Computed values

dicobalt arsenide in Amm2; r2SCAN meta-GGA; largest local spin moment inside an integration sphere 1.62 μB
Zr4MnNiAs2 in Pm; r2SCAN meta-GGA; largest local spin moment inside an integration sphere 3.07 μB
VRh5Al4 in P4/mmm; r2SCAN meta-GGA; largest local spin moment inside an integration sphere 1.32 μB
YFe2GaC in Cmcm; r2SCAN meta-GGA; largest local spin moment inside an integration sphere 2.09 μB; energy by which the best altermagnetic configuration is favored over the best non-altermagnetic one -215 meV per magnetic atom
V5Fe2 in C2/m; r2SCAN meta-GGA; largest local spin moment inside an integration sphere 1.98 μB
SrFeP2O7 in P2_1/c; r2SCAN+U; largest local spin moment inside an integration sphere 3.40 μB; energy by which the best altermagnetic configuration is favored over the best non-altermagnetic one -0.5 meV per magnetic atom
belloite (Cu(OH)Cl); r2SCAN+U+rVV10; largest local spin moment inside an integration sphere 0.70 μB; energy by which the best altermagnetic configuration is favored over the best non-altermagnetic one -0.8 meV per magnetic atom
FeIr in C2/m; r2SCAN meta-GGA; largest local spin moment inside an integration sphere 3.12 μB
SrV(BO3)2 in P-1; r2SCAN+U; largest local spin moment inside an integration sphere 0.81 μB
EuO2 in C2/m; r2SCAN meta-GGA; largest local spin moment inside an integration sphere 5.98 μB
CrNi3Ir in P2_1/m; r2SCAN meta-GGA; largest local spin moment inside an integration sphere 2.55 μB
Tl3CrNp3Se8 in R-3m; r2SCAN+rVV10; largest local spin moment inside an integration sphere 3.49 μB
Y3Co4Si4 in I-43m; r2SCAN meta-GGA; largest local spin moment inside an integration sphere 0.89 μB; energy by which the best altermagnetic configuration is favored over the best non-altermagnetic one -64 meV per magnetic atom
GdMnSbO6 in P312; r2SCAN+U; largest local spin moment inside an integration sphere 6.88 μB
CdNiGa4O8 in R3m; r2SCAN+U; largest local spin moment inside an integration sphere 1.67 μB
KNi2(SeO4)2(OH)·H2O in Cm; r2SCAN+U; largest local spin moment inside an integration sphere 1.71 μB; energy by which the best altermagnetic configuration is favored over the best non-altermagnetic one -1.5 meV per magnetic atom
RbTlFe2Br8 in P-1; r2SCAN+U+rVV10; largest local spin moment inside an integration sphere 3.89 μB
KCrF4 in Cmcm; r2SCAN+U; largest local spin moment inside an integration sphere 2.37 μB; energy by which the best altermagnetic configuration is favored over the best non-altermagnetic one -15 meV per magnetic atom
Zr3Co8Al in P3m1; r2SCAN meta-GGA; largest local spin moment inside an integration sphere 1.71 μB
FeRhAs4 in P2/m; r2SCAN meta-GGA; largest local spin moment inside an integration sphere 1.04 μB
LaFeBN in P4/nmm; r2SCAN meta-GGA; largest local spin moment inside an integration sphere 2.09 μB
YFeAl11 in C2/m; r2SCAN meta-GGA; largest local spin moment inside an integration sphere 1.71 μB
LaIrO4 in P21/c; r2SCAN meta-GGA; largest local spin moment inside an integration sphere 0.80 μB; energy by which the best altermagnetic configuration is favored over the best non-altermagnetic one -85 meV per magnetic atom
NaCoZr2F11 in C2/m; r2SCAN+U; largest local spin moment inside an integration sphere 2.66 μB